First-principles data

| compound | symmetry | method | remark | result |
|---|---|---|---|---|
| Ca2NiCu | #11 | r2SCAN | metallic, and in good metals electrons carry most of the heat | bulk/shear modulus ratio 1.87; longitudinal wave speed cL 4.45 km s⁻¹; S-wave velocity VS 2.48 km s⁻¹; mean sound velocity vm 2.77 km s⁻¹; Debye temperature (ΘD) 292 K; κ_min 0.66 W m⁻¹ K⁻¹ |
| Cu2Se | C2/m | r2SCAN+rVV10 | - | average interband dielectric loss factor ε″ over the 800–2500 nm band 5.7 |